First-principles data

DFT-HSE06 predicts that HfMoWC$_2$ (space group #160) (fixed HfTiWC$_2$ cell) has a density of states within about 0.2 eV of the Fermi energy of 0.538 states/eV per atom.
DFT (LDA) gives MgYNiCu (space group F-43m) a density of states within about 0.2 eV of the Fermi energy of 0.624 states/eV per atom and a Fermi-surface average of v$_F$ of 5.527 10⁵ m/s.
DFT-r2SCAN predicts that Sr$_2$Au$_3$Ge (space group #166) ((0001)-plane biaxial strain: +0.75%) has a density of states within about 0.2 eV of the Fermi energy of 0.383 states/eV per atom, an E$_{strain}$ of 1.039 meV/atom and a direction-averaged in-plane stress σ$_{ip}$ (positive for tension) of 0.875 GPa.
r2SCAN+SOC gives yttrium diboride (space group #12) (fixed YC$_2$ cell) a density of states within about 0.2 eV of the Fermi energy of 0.302 states/eV per atom.
DFT-r2SCAN gives Ag4BC (space group P4/mmm) a density of states within about 0.2 eV of the Fermi energy of 0.462 states/eV per atom.
BEEF-vdW gives Zr$_2$TiTe$_6$ (space group #12) a density of states within about 0.2 eV of the Fermi energy of 0.353 states/eV per atom.
r2SCAN+SOC gives MnCoPtNi (space group #47) ((001)-plane biaxial strain: -1.5%) a density of states within about 0.2 eV of the Fermi energy of 0.546 states/eV per atom, a maximum local spin moment of 3.765 μB and a largest magnitude of the atomic orbital moment μ$_L$ of 0.067 μB.
rVV10 gives TiTeH$_2$ (space group #166) a density of states within about 0.2 eV of the Fermi energy of 0.207 states/eV per atom, a Hill shear modulus of 20.49 GPa, a Young's modulus E in the Hill approximation of 54.26 GPa, an elastic constant C$_{11}$ of 160.4 GPa, an elastic constant C$_{12}$ of 50.19 GPa and an elastic constant C$_{13}$ of 14.10 GPa.
DFT-PBEsol gives Ti5WC3 (space group P3m1) (remark: doubtful) a density of states within about 0.2 eV of the Fermi energy of 0.797 states/eV per atom.
DFT-HSE06 predicts that HfNbC (space group R3m) has a density of states within about 0.2 eV of the Fermi energy of 0.507 states/eV per atom and a Fermi-surface average of v$_F$ of 5.060 10⁵ m/s.
TM predicts that LiMgPtSb (space group F-43m) has a density of states within about 0.2 eV of the Fermi energy of 0.112 states/eV per atom.
DFT-HSE06 gives SnSiAs2 (space group I-42d) a density of states within about 0.2 eV of the Fermi energy of 0.034 states/eV per atom.